compound  case  theory  remark  spacing between cation layers 1 and 2 (counted from the surface, mean of both faces) [Å]  spacing between cation layers 2 and 3 (counted from the surface, mean of both faces) [Å]
a free-standing (111) film of 5 cation layers cut from cubic (fluorite, Fm-3m) CeO2  in-plane lattice relaxed, with areas as cut, bare  r2SCAN+rVV10  not checked against measurements  3.172  3.193